DFT results

formula & symmetry & system & theory & remark & result \\
\hline
Sc2MnNbO7 & Cm & - & DFT-r2SCAN & - & minimum optical phonon frequency ω_min at the Γ point (imaginary modes negative) 90.22 1/cm \\
K2SrSnS4 & I-42m & -4.5% biaxial strain in the (001) plane, other dimensions held & r2SCAN+D3(BJ) & - & total (electronic + ionic) dielectric constant 8.6 \\
Sc4SbTe4 & C2/m & -3% uniaxial strain along [001] & r2SCAN+D3(BJ)-ATM & - & DOS within ~0.2 eV of E_F 0.329 states/eV per atom; strain-induced change in total energy 5.298 meV/atom; applied uniaxial stress (σ > 0 for tension) -2.082 GPa \\
Na2PbSnCl6 & R3 & -3% uniaxial strain along [0001], other dimensions held & DFT-r2SCAN & without LO-TO splitting & highest Γ-point phonon frequency 231 1/cm \\